{"formula": "a free-standing (100) film of 8 cation layers cut from non-polar orthorhombic (Pbcn) ZrO2", "case": "indexed on a 5.0 × 5.6 × 5.2 Å cell, bare", "xc": "HSE06 on r2SCAN+rVV10 geometries", "remark": "this method missed its lab check; the Pbcn crystal isn't quite a minimum; it may have no barrier to the lower form; only metastable; the k-mesh can miss a band edge", "IE from the bulk valence band edge (two-face mean) [eV]": 8.81}
{"formula": "a free-standing (110) film of 8 cation layers cut from monoclinic (P21/c) Hf0.5Zr0.5O2", "case": "Hf and Zr in alternate planes, with 3 H2O taken up on each face per 38 Å² cell", "xc": "r2SCAN+rVV10", "remark": "the same calculation in HSE06 missed its lab check; sensitive to the arrangement of H; the k-mesh can miss a band edge", "bulk-based ionization potential (IP) of the surface with higher E_vac [eV]": 6.22, "bulk-based ionization potential (IP) of the surface with lower E_vac [eV]": 6.11}
{"formula": "free-standing (110) slab of tetragonal (P42/nmc) HfO₂ with 4 cation layers", "case": "indexing cell: 3.6 × 3.6 × 5.2 Å, surface substitution: O → 2 F, count on each face: 2 per 26 Å² cell", "xc": "one-shot HSE06 on r2SCAN+rVV10 orbitals and geometries", "remark": "not checked against measurements; the film left that phase as it relaxed, and what it became depends on the search; the k-mesh can miss a band edge", "mean IE of the two faces [eV]": 8.45, "electron affinity E_vac − EC (avg. of both sides) [eV]": 2.45, "computed bandgap energy (counting any surface states) [eV]": 6.01}
{"formula": "freestanding SnO₂ thin film with (001) surfaces and 4 cation layers derived from the orthorhombic α-PbO₂-type structure (Pbcn)", "case": "Miller indices referred to a 4.7 × 5.7 × 5.2 Å cell, clean surface", "xc": "one-shot HSE06 on r2SCAN+rVV10 orbitals and geometries", "remark": "this method missed its lab check; it may have no barrier to the lower form; only metastable; the k-mesh can miss a band edge", "bulk-based ionization potential (IP) of the surface with higher E_vac [eV]": 9.34, "bulk-based ionization potential (IP) of the surface with lower E_vac [eV]": 9.16}